{"compound": "a free-standing (001) film of 6 cation layers cut from polar orthorhombic (Pca21) HfO2", "system": "polar axis c, 1×2 cell, with 2 × (OH⁻ added on the positive face and H⁺ added on the negative face), doped with 1 La for Hf and 1 interstitial H per 52 Å² cell, dopants in the outermost cation layer at the polarization's positive face", "method": "r2SCAN+rVV10", "remark": "this method missed its lab check; includes a lasting rearrangement of the host", "segregation energy, E(La at site) − E(La at slab centre) [eV per La]": -1.968}